Computed values

gas-phase abstraction from Pt(CH3)2(CO)2 by OH to form Pt(CH2)(CH3)(CO)2 and H2O
functional: ωB97X-D3(BJ)
ΔS of reaction at 1 bar and 298 K: 4.4 J/(mol K)
vibrational zero-point term in Δ_rH: -0.8 kJ/mol

wurtzite AlN (P63mc), O on N's site next to O on N's site, charge -1, spin 1/2, about C1 symmetry, nucleus: Al with 1 O at 1.91 Å and 3 N at 1.93 to 1.98 Å, with the most spin
functional: DFT-HSE06
remark: this charge is never the stable one; the isotropic part lacks core polarization
a_iso(²⁷Al): 208 MHz
axial part b of the aluminum-27 hyperfine interaction (A∥ = A_iso + 2b): 15.2 MHz

NiCl2* → NiCl* + Cl* on Ni-precovered Al/Ni-terminated NiAl(110) (22.4 Ni/nm²), 0.94 nm² cell
functional: harmonic transition-state theory on r2SCAN+rVV10//rev-vdW-DF2
remark: the same calculation in rev-vdW-DF2 missed its lab check on clean surfaces' barriers; the surface itself rearranges; may include the slab's own magnetism; the layer rearranges into a higher form than its reference, and a lower one may exist; an adsorbed state may be short-lived; the saddle has no imaginary mode on a rigid slab; the program warned about an electronic state; the saddle is mainly another motion than the bond's breaking
log10 of the forward rate coefficient in s⁻¹ at 200 °C: 12.3
log10 of the forward rate coefficient in s⁻¹ at 300 °C: 12.3
log10 of the forward rate coefficient in s⁻¹ at 400 °C: 12.3

titanium aluminum nitride Ti2AlN (P6_3/mmc, no. 194), MAX-phase structure, in tension along [2-1-10], other stresses relaxed
functional: DFT-PBEsol
remark: not checked against measurements; in r2SCAN an instability sets in before the peak
engineering strain at the peak of the tensile stress–strain curve: 25 %